Within r²SCAN, PtGa2Cl8 [C2/m, no. 12] is found to have a r2SCAN gap without SOC of 2.50 eV.